{"formula": "intermetallic La2CoIr3", "sg": "R-3m", "xc": "HSE06", "remark": "doubtful: the cells may be in different spin or electronic states, so their differences needn't come from the stated change", "mixing energy relative to LaIr2 and LaCo2 in the Fd-3m structure [meV per atom]": 78.07}